Simulation summary

Crystal; Space group; Case; Method; Remark; Result; observed
Ga₆Te₃Se₂S; -; atomically thin sheet, +1.5% uniaxial strain along the shortest lattice vector; r²SCAN; -; "elastic strain energy 1.573 meV atom⁻¹; uniaxial membrane stress (negative in compression) 1.007 N/m"; -
BaPbTi₂O₆; P4mm, #99; -; WC; doubtful; mh* (harmonic average over directions) 1.596 m₀; -
ordered Hf₀.₅Ti₀.₅O₂; Pmmn, #59; -; HSE; -; computed energy gap 3.78 eV; Hf0.5Ti0.5O2 (orthorhombic, Pbcn): optical gap 3.42 eV (nanostructure, nanocrystalline sputtered film, allowed indirect transition, optical transmission)
TiSi; Cmmm; -2% uniaxial strain along [100]; GGA-PBE; -; "lattice parameter along the a axis 3.584 angstrom; b-axis length 4.246 angstrom; cell length c 3.825 angstrom; calculated density 4.333 g/cc; mean NN distance 2.621 angstrom; minimum distance from Ti to its nearest neighbors 2.621 angstrom"; unstrained TiSi (Pnma): density 4.21 g/cm³ (X-ray)
Li4Au2SiSn; R3m; -; MACE-MPA-0 (machine-learned potential); -; elastic tensor component C44 28.51 GPa; -
elpasolite cesium sodium lanthanum chloride; -; -; GGA-PBEsol; -; "isotropic aggregate VP 3.148 km s⁻¹; polycrystalline shear wave velocity 1.715 km s⁻¹; Debye temperature from elastic constants 178.6 K"; -
SnSi3CGe3; Amm2; +1% uniaxial strain along [010]; GGA-PBEsol; -; computed energy gap 0.00 eV; -
Pb₂ZrSnO₆; Fmm2, #42; -; GGA-PBE; -; total energy with respect to the Pmm2-ordered phase -13.27 meV atom⁻¹; -
ordered Ga₀.₅Al₀.₅Sb; P3m1, #156; -; GGA-PBEsol; -; "calculated density 4.878 g/cc; mean NN distance 2.656 angstrom; lattice parameter along the a axis 4.331 angstrom; cell length c 7.131 angstrom; average Sb-site bond length (4 nearest neighbors) 2.659 angstrom"; -
manganese metagermanate (MnGeO₃); R3c, #161; (0001) biaxial strain, ε = -2.4%; MACE-MPA-0 (machine-learned potential); -; "elastic strain energy 15.08 meV atom⁻¹; average in-plane stress (tensile positive) -9.566 GPa"; -
VN; P63mc; -; r²SCAN; -; "near-Fermi-level density of states (DOS, window half-width ≈ 0.2 eV) 0.473 states/eV per atom; ⟨vF⟩ 2.308 10⁵ m/s"; -
ordered Si₂.₅Ge₀.₅N₄; Pm, #6; (001) biaxial strain, ε = -3%; r²SCAN; -; computed energy gap 4.81 eV; -
SiSe2; P63/mmc; -; GGA-PBEsol; doubtful; near-Fermi-level density of states (DOS, window half-width ≈ 0.4 eV) 0.802 states/eV per atom; -
ordered Ta₀.₂₅Nb₀.₇₅Co₂; R3m, #160; (0001) biaxial strain, ε = +1%; PET-OMat-S (machine-learned potential); -; volume per atom 12.8 Å³/atom; -
Ba₃CaMn₄O₁₂; P-3m1, #164; -; GGA-PBE; not the ground state; volume per atom 12.8 Å³/atom; -
Sr3Rh2S7; I4/mmm; -; PET-OMat-S (machine-learned potential); -; volume per atom 21.8 Å³/atom; -